Simulation summary

r2SCAN run on ErCd3 (Cmcm) finished: average Bader volume per Er atom = 18.1 Å^3, average Bader volume per Cd atom = 24.4 Å^3
r2SCAN run on triclinic Pt4PdSb (P-1, No. 2) finished: formation energy from the elements = -0.12 eV/atom
r2SCAN run on trigonal Ga2Pd2YLa (P-3m1, No. 164) finished: imaginary part of the interband dielectric function at 0.5 eV = 70, imaginary part of the interband dielectric function at 0.75 eV = 42, imaginary part of the interband dielectric function at 1 eV = 34, imaginary part of the interband dielectric function at 1.25 eV = 25, imaginary part of the interband dielectric function at 1.5 eV = 15, imaginary part of the interband dielectric function at 2 eV = 9.2
r2SCAN+rVV10 run on triclinic C20H22N4O6 (P-1, No. 2) finished: mean net atomic charge of C from Bader analysis = 0.19 e, mean net atomic charge of H from Bader analysis = 0.12 e, mean net atomic charge of O from Bader analysis = -0.76 e, mean net atomic charge of N from Bader analysis = -0.51 e
r2SCAN run on tetragonal PdRh3La2Ge4 (P-4m2, No. 115) finished: real relative permittivity (n² − k²) at 633 nm = -3.2, imaginary part of the dielectric function at 633 nm = 10
r2SCAN run on orthorhombic Co2VYSb2 (Pmn21, No. 31) finished: distance to the convex hull = 118 meV atom⁻¹, cohesion energy = 4.36 eV/atom, density = 7.52 g/cm3, formation energy E_f calculated with spin–orbit coupling (SOC) = -0.467 eV/atom
r2SCAN+U run on monoclinic K3CeP2O8 (P21/m, No. 11) finished: distance to the convex hull = 0.0 meV atom⁻¹, density = 3.66 g/cm3
r2SCAN run on Ta2GaSb3 (P-4m2) finished: worst-axis ρ0λ = 66.8 ×10⁻¹⁶ Ω m²
r2SCAN+rVV10 run on BaBiAs (P21/m) finished: absorption cross section per unit volume of a small sphere in water from 400 to 700 nm = 23 μm²/μm³, absorption cross section per unit volume of a small sphere in water from 700 to 1350 nm = 2.9 μm²/μm³
HSE06 run on triclinic NiNa4TeO6 (P-1, No. 2) finished: theoretical minimum vertical gap between the valence and conduction bands = 3.92 eV, theoretical band gap with SOC = 3.86 eV
r2SCAN shifted to the HSE06 gap + spin-orbit coupling run on Ag3Bi3ZrS8 (R-3m) finished: RI at 589 nm (polarization ⊥ c) = 5.24, refractive index at 589 nm for light polarized along c = 4.28
r2SCAN run on trigonal Hf3GeCN (P-3m1, No. 164) finished: CIELAB lightness L* = 81, CIE 1976 a* coordinate = -3, CIELAB b* = 5, C* (CIELAB color) = 6